Calculated properties

3R-MoS2 [R3m], nanosheet, 1 layer | non-SCC DFTB+LJ (tight binding) | mean electron mass: 0.61 electron masses
Cs9K3In2As6 [Pm] | HSE06@PBE | computed band gap: 1.01 eV
MgHg2S2Se (11-20) [P3m1], 4.3 Å film | PBE+D4 | ionization potential: 6.01 eV
Mg2SnZnO4 [Cmmm] | DFT-PBE (remark: doubtful: it includes the strain energy of another functional's geometry) | energy of mixing from Mg3ZnO4 and Sn3ZnO4 in the Cmmm structure: 150.5 meV/atom
NiAl, (110) film, about 12 Å thick | vdW-DF | work function: 4.58 eV
CdTa2O6 [C2/m] | DFT-PBEsol | energy of formation: -2.53 eV per atom
Ga3Al2AsSb4 (010) [Cm], 8.6 Å film | DFT-PBEsol | mean distance to the nearest neighbour: 2.569 Å | distance between the film's outermost nuclei: 7.110 Å | shortest distance between two atoms: 2.441 Å
Ga3As2Bi [Cm] | DFT-PBE | bulk modulus: 50 GPa
MgZn2SeTe2 (010) [Imm2], 6.4 Å film | HSE06@PBE | ionization potential: 5.68 eV
Sn3S4Se2 [Cm], sheet, 2 layers | PBE+D3(BJ) (remark: doubtful) | ionization potential: 5.98 eV
ordered Rb0.75Na0.25H [Pm-3m] | DFT-PBE | density: 2.387 g/cm³ | mean distance to the nearest neighbour: 2.910 Å | lattice constant a: 5.820 Å | mean distance from Na to its 6 nearest neighbours: 2.910 Å | mean distance from Rb to its 6 nearest neighbours: 2.910 Å
ordered WS0.5Se1.5 [P3m1], neutral S vacancy, 24-atom cell | PBE+D3(BJ) | mean outward shift of the defect site's first shell of neighbours: -0.046 Å | largest shift of a host atom: 0.053 Å
NbCu2 [Fd-3m], neutral Cu vacancy, 24-atom cell | DFT-PBEsol | mean outward shift of the defect site's first shell of neighbours: -0.126 Å | largest shift of a host atom: 0.145 Å
InGaSeTe [P3m1] | MACE-MPA-0+D3(BJ) (machine-learned potential) | bulk modulus: 30 GPa
NaI [Fm-3m], (110) surface, 6.8 Å film | DFT-PBE (remark: doubtful: it includes the strain energy of another functional's geometry) | surface energy: 0.21 J/m²
rock salt YS (001) [Fm-3m], 8.3 Å film | DFT-PBE | surface energy: 0.52 J/m²